crystal; system; method; remark; result
gas-phase reaction Ti(C5Me5)(OMe)3 + H2 → TiH(OMe)3 + C5Me5H; -; CCSD(T)//PBE0-D3(BJ); not checked against measurements; enthalpy of activation at 298 K (one step, relative to separated reactants) 222.6 kJ mol⁻¹
gas-phase reaction Zn(nBu)Cl → ZnHCl + C4H8; C4H8: 1-butene; r2SCAN-D4//PBE0-D3(BJ); not checked against measurements; enthalpy of activation at 298 K (one step) 187.7 kJ mol⁻¹